Calculated properties

* non-crystalline InGaZnO<sub>4</sub>, Zn atom (bonded to 4 O; 2.25 Å from the defect) at an O vacancy (charge +2; the missing O was bonded to 3 In and 1 Zn; nearest metals In at 2.1 Å, Zn at 2.2 Å, In at 2.4 Å, In at 2.9 Å and Ga at 3.0 Å): HSE06 on r2SCAN geometries (remark: such values missed their lab check; a learned potential made the glass) zinc-67 quadrupolar coupling C_Q 24.5 MHz
* amorphous multicomponent oxide with In, Ga and Zn cations in a mole ratio of 1:1:2, Zn atom (bonded to 4 O at 1.95 to 1.99 Å), non-defective cell, melt-quench realization 2: r2SCAN with semicore states (remark: such values missed their lab check; a learned potential made the glass) zinc-67 quadrupolar coupling C_Q -14.5 MHz